DFT results

1. Cu2O (Pn-3m), N on O's site: DD-RSH-CAM (remark: this charge state isn't settled) nearest-neighbor N-Cu distance (charge state +1) 1.82 Å, off-center distance of the N dopant, charge state +1 0.02 Å, nearest-neighbor N-Cu distance (charge state 0) 1.81 Å, off-center distance of the N dopant, charge state 0 0.02 Å, nearest-neighbor N-Cu distance (charge state -1) 1.81 Å, off-center distance of the N dopant, charge state -1 0.01 Å